Ni5Pd3 in P2/m by MACE-MPA-0 (machine-learned potential) => volume 12.7 A^3/atom
ScInO3 in P63/mmc by MACE-MPA-0+D3(BJ) (machine-learned potential) => lowest q = 0 optical phonon frequency ν_opt (minus sign if imaginary) 68.08 1/cm
rock-salt TiN in Fm-3m, -1.2% uniaxial strain along [111] by GFN1-xTB (tight binding) => strain-induced change in total energy 0.984 meV per atom, longitudinal stress in uniaxial tension (+) or compression (−) -3.283 GPa
Ni4CeSi in Cmmm, biaxially strained by -0.75% in the (001) plane by DFT (PBE) => strain-induced change in total energy 1.126 meV per atom, average in-plane stress (tensile positive) -1.868 GPa
Sr4Sb2O in I4/mmm, same cell size and shape as Ba4Sb2O by DFT (PBE) => average nearest-neighbor distance 3.047 Å, average distance from the Sr site to its first coordination shell 2.785 Å
PtAu2Ag in F-43m by RPBE (remark: without LO-TO splitting) => highest phonon wavenumber at q = 0 (without LO–TO splitting) 149 1/cm
NbTiGe2Si2 in C2 by DFT (PBE) => density of states N(E) averaged over approximately EF ± 0.2 eV 0.277 states/eV per atom
strontium oxide (SrO) in Fm-3m, same cell size and shape as BaO by PET-OMAD-S (machine-learned potential) => bulk modulus B 28 GPa [experiment: unstrained SrO (NaCl type, Fm-3m): bulk modulus 91 GPa (mean cation polyhedral modulus, equals crystal's by symmetry)]
wurtzite indium antimonide, biaxially strained by +1% in the (0001) plane by r2SCAN meta-GGA => strain along the (0001) plane normal -0.387 %
AgSbTi2O6 in R3, under biaxial strain of -2.25% in the (0001) plane, other dimensions fixed by DFT (PBE) => average nearest-neighbor distance 1.974 Å, minimum first-shell coordination distance d_min of O 1.853 Å, longest O bond length in the first coordination shell 2.105 Å
TaLi2AsO6 in R3 by DFT (PBEsol) => volume 9.6 A^3/atom
Pt2SnSe6 in P-3m1, biaxially strained by +3% in the (0001) plane by r2SCAN+D3(BJ) => density of states N(E) averaged over approximately EF ± 0.2 eV 0.128 states/eV per atom, strain-induced change in total energy 19.37 meV per atom, average in-plane stress (tensile positive) 4.487 GPa
PtCu2Ag in F-43m, pressurized to 6 GPa by r2SCAN meta-GGA => density of states N(E) averaged over approximately EF ± 0.2 eV 0.281 states/eV per atom, average Fermi velocity 8.769 10⁵ m/s
TiZrBa2O6 in P4/mmm, biaxially strained by +1.5% in the (001) plane by rigid-ion Morse (force field) => volume 14.1 A^3/atom
cubic boron phosphide, biaxially strained by +3% in the (001) plane by MACE-MPA-0 (machine-learned potential) => strain-induced change in total energy 12.78 meV per atom, average in-plane stress (tensile positive) 5.922 GPa
Heusler Ga2IrLi, under biaxial strain of +3% in the (001) plane, other dimensions fixed by r2SCAN meta-GGA => density of states N(E) averaged over approximately EF ± 0.2 eV 0.393 states/eV per atom, average Fermi velocity 8.172 10⁵ m/s, strain-induced change in total energy 20.02 meV per atom, average in-plane stress (tensile positive) 7.466 GPa
AlB3N4 in Pmm2, at 2 GPa by PBE+D3(BJ) (remark: doubtful) => direction-averaged hole mass mh (harmonic mean) 1.154 m_0
ZrSSe in P-3m1 by PET-OMat-S+D3(BJ) (machine-learned potential) => G_VRH 27.10 GPa, Young's modulus (Voigt–Reuss–Hill average) 66.01 GPa, elastic stiffness c11 116.1 GPa, elastic stiffness c12 24.08 GPa, elastic stiffness c13 12.53 GPa, elastic stiffness c33 50.96 GPa
Fe2PtNi9 in P4/mmm, +1% uniaxial strain along [100] by DFT (PBE) => density of states N(E) averaged over approximately EF ± 0.4 eV 1.093 states/eV per atom, spin polarization near the Fermi level -54.40 %, largest single-site spin moment (m_max) 2.896 Bohr magnetons, strain-induced change in total energy 0.553 meV per atom, longitudinal stress in uniaxial tension (+) or compression (−) 1.573 GPa
PbCs2GeI6 in P4/mmm, pressurized to 1.5 GPa by HSE06 hybrid DFT => calculated minimum direct energy gap 1.167 eV
GeGa4Te7 in P-3m1, -3% axial strain along [1-100] at fixed cross-section by DFT-LDA (remark: doubtful) => density of states N(E) averaged over approximately EF ± 0.4 eV 0.461 states/eV per atom
Cs2NaLaCl6 in P4/mmm, at 4 GPa by DFT-LDA => calculated bandgap 3.46 eV
CdSiSeTe2 in R3m by rVV10 => lattice parameter a 3.898 Å, lattice constant c 30.98 Å, calculated density 5.800 g/cm³, average nearest-neighbor distance 2.819 Å, minimum first-shell coordination distance d_min of Se 2.770 Å, longest Se bond length in the first coordination shell 2.926 Å
delta′-niobium nitride in P63/mmc, under biaxial strain of -3% in the (10-10) plane, other dimensions fixed by PET-OMAD-S (machine-learned potential) => strain-induced change in total energy 43.78 meV per atom, average in-plane stress (tensile positive) -24.14 GPa
AlInSb2 in P-4m2, biaxially strained by +2% in the (110) plane by MACE-MPA-0 (machine-learned potential) => volume 33.3 A^3/atom
Ge5Si3 in P3m1, pressurized to 6 GPa by DFT (PBE) => volume 21.0 A^3/atom
Co4NbTa in F-43m, uniaxial [001] strain of -0.8% by PET-OMat-S (machine-learned potential) => strain-induced change in total energy 0.656 meV per atom, longitudinal stress in uniaxial tension (+) or compression (−) -2.064 GPa
Ni2CoRuSi8 in Cm by DFT (PBEsol) => volume 13.2 A^3/atom
Zn2Cd5SSe6 in R3m, biaxially strained by +1.5% in the (10-10) plane by DFT (PBEsol) => direction-averaged hole mass mh (harmonic mean) 0.181 m_0, strain-induced change in total energy 2.983 meV per atom, average in-plane stress (tensile positive) 1.224 GPa
1T-PtSe2 in P-3m1, -2% biaxial strain in the (0001) plane by vdW-DF-cx => calculated bandgap 0.00 eV [experiment: PtSe2 (1T, P-3m1): band gap 0.62 eV (film, bilayer, scanning tunneling spectroscopy)]
AgPd2FeO4 in C2/m by DFT (PBE) => density of states N(E) averaged over approximately EF ± 0.2 eV 0.615 states/eV per atom, spin polarization near the Fermi level -25.18 %, largest single-site spin moment (m_max) 1.830 Bohr magnetons
lead(II) oxide (PbO), isolated sheet, +0.5% in-plane biaxial strain by MACE-MPA-0 (machine-learned potential) => lowest q = 0 optical phonon frequency ν_opt (minus sign if imaginary) 73.21 1/cm